Simulation summary

1. amorphous InGaZnO4, O atom (neighbours Ga at 1.81 Å (which has 3 O), Zn at 2.01 Å (4 O), In at 2.11 Å (5 O); 4.11 Å from the defect) at an O vacancy holding one H (charge 0; as H on metal; the missing O was bonded to 1 Ga and 2 Zn; nearest metals Zn at 1.9 Å, Ga at 1.9 Å, Zn at 2.2 Å, Ga at 2.8 Å and Zn at 2.9 Å): r2SCAN (remark: not checked against measurements; a learned potential made the glass; the structure isn't a minimum in HSE06; this form is never the stable one in HSE06) oxygen-17 isotropic hyperfine coupling (HFC) -39.1 MHz, ¹⁷O HFC tensor principal value of least magnitude -24.9 MHz, principal ¹⁷O hyperfine coupling constant of intermediate magnitude -25.3 MHz, principal ¹⁷O HFCC (largest in magnitude) -67.2 MHz